Task: estimate the RPBE//rev-vdW-DF2 result for the reaction Ir(MeCp)(chd)* + O* → Ir(MeCp)* + cyclo[CH(O)CHCH2CH2CHCH]* on Ir(111) precovered with 5.0 O per nm² (1.61 nm² cell, chd: 1,3-cyclohexadiene) (remark: the path may rise further; only an estimate, as no saddle converged).
Answer: barrier height from the separately adsorbed reactants 0.29 eV

Q: What does optB88-vdW//rev-vdW-DF2 give for the reaction Ru(C2H5)Cp(CO)2* + O* → Ru(CH3CH)Cp(CO)2* + OH* on Ru(10-15) precovered with 5.9 O per nm² (lateral cell area: 1.69 nm²) (remark: the same calculation in rev-vdW-DF2 missed its lab check on clean surfaces' barriers; the layer rearranges into a higher form than its reference, and a lower one may exist; the search may have missed a lower arrangement of the layer)?
A: The barrier height from the separately adsorbed reactants is 1.40 eV.

Q: What does RPBE//rev-vdW-DF2 give for the reaction of a surface-bound acac ligand with one O adatom yielding surface-bound CH3C(O)CHC(CH2)O and OH on the (100) face of Rh (acac: acetylacetonate)?
A: The barrier height from the separately adsorbed reactants is 0.94 eV.

Task: estimate the r2SCAN+rVV10//rev-vdW-DF2 result for MoO2F2* + Zn* → MoO2F* + ZnF* on Mo(110) (14.3 Zn/nm² precoverage) (lateral cell area: 1.12 nm²) (remark: the same calculation in rev-vdW-DF2 missed its lab check on clean surfaces' barriers; the barrier may be too low, as DFT didn't follow the whole path; only an estimate, as no saddle converged).
Answer: barrier height from the separately adsorbed reactants 0.16 eV